DFT results

r²SCAN+rVV10//rev-vdW-DF2 run on reaction Rh(hfac)(CO)2(g) + 5/2 H2(g) → Rh(s) + 2 CF3CHO(g) + 2 CO(g) + CH4(g), hfac: hexafluoroacetylacetonate (remark: this method missed its lab check, putting depositions too far uphill) finished: electronic reaction energy = 1.07 eV, reaction free energy with each gas at 1 bar (200 °C) = -0.32 eV, reaction free energy with each gas at 1 bar (300 °C) = -0.64 eV, reaction free energy with each gas at 1 bar (400 °C) = -0.95 eV
r²SCAN on HSE06 geometries run on rutile TiO2 in P4_2/mnm, Ir_Ti, charge +1, spin 1, about D2h symmetry, nucleus: O with 3 Ti at 1.94 to 1.98 Å, 4.57 Å from the atom with the most spin, mean of 8 alike finished: net spin on the atom (in its Voronoi cell) = 0.005 electrons